Computed values

With r2SCAN meta-GGA, we obtain for the Cu-doped Σ17(530)[001] symmetric tilt grain boundary in bcc Mo (solute coverage 1.15 atoms/nm²) (remark: this method missed its lab check) a segregation energy at the most favorable segregation site, referenced to the lowest-energy bulk Mo site (negative means segregation is favorable) of -0.93 eV.